Calculated properties

Formula & Symmetry & Case & Functional & Remark & Result \\
\hline
Ti$_7$Fe$_4$Co$_2$ & C2/m, no. 12 & - & DFT-PBEsol & - & DOS near E$_F$ (about ±0.4 eV) 1.222 states/eV per atom; spin polarization near E$_F$ -12.73 %; largest single-site spin moment (m$_{max}$) 1.073 μ_B \\
Co$_5$Al$_6$ & Immm, no. 71 & - & DFT-PBEsol & - & DOS near E$_F$ (about ±0.4 eV) 0.461 states/eV per atom; polycrystalline shear modulus in the Voigt-Reuss-Hill approximation 107.5 GPa; Hill Young's modulus E$_H$ 266.5 GPa; VRH Poisson's ratio 0.240; polycrystalline longitudinal sound velocity 7.429 km s⁻¹; transverse wave speed c$_T$ in a polycrystalline solid 4.345 km s⁻¹ \\
VPtGa & Cmcm, no. 63 & -4.5% uniaxial strain along [010] & HSE12s & - & DOS near E$_F$ (about ±0.4 eV) 0.270 states/eV per atom; largest single-site spin moment (m$_{max}$) 2.237 μ_B \\
Mn$_2$Co$_3$Pt$_4$Ni$_3$ & P2/m, no. 10 & - & MGGAC & - & DOS near E$_F$ (about ±0.4 eV) 0.687 states/eV per atom; spin polarization near E$_F$ -49.88 %; largest single-site spin moment (m$_{max}$) 3.770 μ_B \\
Ga7N2As3Sb2 & R3m & at 2 GPa & BEEF-vdW & - & DOS near E$_F$ (about ±0.4 eV) 0.143 states/eV per atom \\
dhcp Co & - & no spin & DFT (LDA) & - & DOS near E$_F$ (about ±0.4 eV) 2.275 states/eV per atom \\
HfVSe$_3$Te & Pm, no. 6 & spins ferromagnetic & rev-vdW-DF2 & - & DOS near E$_F$ (about ±0.4 eV) 0.543 states/eV per atom; spin polarization near E$_F$ 59.18 %; largest single-site spin moment (m$_{max}$) 1.322 μ_B \\
Sn$_2$CuO$_3$ & P2$_1$/m, no. 11 & - & vdW-DF-C09 & - & DOS near E$_F$ (about ±0.4 eV) 0.253 states/eV per atom; largest single-site spin moment (m$_{max}$) 0.001 μ_B \\
La8IrRuZn6 & Cmmm & - & DFT-r2SCAN & - & DOS near E$_F$ (about ±0.4 eV) 0.708 states/eV per atom \\
Mn$_2$Zn$_5$Ga & Pbam, no. 55 & - & DFT-r2SCAN & - & DOS near E$_F$ (about ±0.4 eV) 0.375 states/eV per atom; spin polarization near E$_F$ -34.66 %; polycrystalline shear modulus in the Voigt-Reuss-Hill approximation 59.60 GPa; Hill Young's modulus E$_H$ 149.5 GPa; largest single-site spin moment (m$_{max}$) 3.479 μ_B; VRH Poisson's ratio 0.255 \\
Nb$_3$W$_6$Ta$_2$Mo & Immm, no. 71 & at 4.5 GPa & DFT-PBEsol & - & DOS near E$_F$ (about ±0.4 eV) 0.550 states/eV per atom \\
Mn6Zn7 & R-3m & - & DFT-HSE06 & not the ground state & DOS near E$_F$ (about ±0.4 eV) 0.375 states/eV per atom; spin polarization near E$_F$ -53.51 %; largest single-site spin moment (m$_{max}$) 4.471 μ_B \\
SnSi$_7$ & R-3m, no. 166 & - & vdW-DF2 & - & DOS near E$_F$ (about ±0.4 eV) 0.172 states/eV per atom \\
Ti$_4$PtNiAl$_6$ & Imm2, no. 44 & +1% biaxial strain in the (001) plane, other dimensions held & DFT-HSE06 & - & DOS near E$_F$ (about ±0.4 eV) 0.469 states/eV per atom; strain energy 2.967 meV atom⁻¹; direction-averaged in-plane stress σ$_{ip}$ (positive for tension) 3.016 GPa \\
TiRu5CoAl5 & I-4m2 & - & rSCAN & - & DOS near E$_F$ (about ±0.4 eV) 0.634 states/eV per atom \\
Hf$_4$TiSe$_8$Te$_2$ & P3m1, no. 156 & - & r2SCAN+rVV10 & - & DOS near E$_F$ (about ±0.4 eV) 0.245 states/eV per atom \\